- Ni2PdB(010) slab (space group Cmcm), film thickness 8.3 Å: DFT-PBEsol DOS near EF (about ±0.2 eV) 0.708 states/eV per atom
- InMg8 (space group I4/mmm), neutral Mg vacancy (V(Mg)) (next to 1 In and 11 Mg), supercell of 27 atoms, under magnesium-rich conditions: DFT-HSE06 (remark: doubtful: it includes the strain energy of another functional's geometry) ΔEf 0.9 eV
- Nb4V2C3, (10-10) film, about 9 Å thick ({11-20} on the underlying hexagonal axes), with Ta for the outermost Nb: DFT-PBEsol vacuum work function 3.6 eV
- stannite SnCdCu2Se4, As dopant on a Se site (As(Se)), 1 out of 16: AM05 (remark: doubtful: it includes the strain energy of another functional's geometry) substitution energy E_sub 1.0 eV